N2 W1 (space group No. 187) by r2SCAN → stiffness matrix element C44 231.2 GPa, ν (Hill average) 0.236, longitudinal sound speed in the polycrystalline material 7.527 km/s, transverse wave speed c_T in a polycrystalline solid 4.427 km/s, Debye temperature from elastic constants 689.4 K
Al2 Ga2 In1 Sb5 (space group No. 160) by MACE-MPA-0+D3(BJ) (machine-learned potential) → stiffness matrix element C44 19.70 GPa, ν (Hill average) 0.311, Vickers hardness (empirical model) 3.483 GPa, longitudinal sound speed in the polycrystalline material 4.065 km/s, transverse wave speed c_T in a polycrystalline solid 2.128 km/s, Debye temperature from elastic constants 228.3 K
Cd2 Mg1 S4 Zn1 (space group No. 156) by PET-OMAD-S (machine-learned potential) → stiffness matrix element C44 16.36 GPa, ν (Hill average) 0.359, longitudinal sound speed in the polycrystalline material 4.651 km/s, transverse wave speed c_T in a polycrystalline solid 2.182 km/s, Debye temperature from elastic constants 257.9 K
CuSnAs2 (space group I-42d) by MACE-MPA-0 (machine-learned potential) → stiffness matrix element C44 26.19 GPa
Ag6 In1 Li1 O4 (space group No. 166) by MACE-MPA-0 (machine-learned potential) → stiffness matrix element C44 3.08 GPa, largest normal-mode wavenumber at the simulation cell's Brillouin-zone center 568.3 1/cm
B1 In1 P2 (space group No. 156) by PET-OMat-S (machine-learned potential) → stiffness matrix element C44 45.19 GPa
I1 Li4 N1 (space group No. 166) by PET-OMat-S (machine-learned potential) → stiffness matrix element C44 46.52 GPa
C5 Hf4 Zr1 (space group No. 166) by PET-OMat-S (machine-learned potential) → stiffness matrix element C44 175.0 GPa, ν (Hill average) 0.211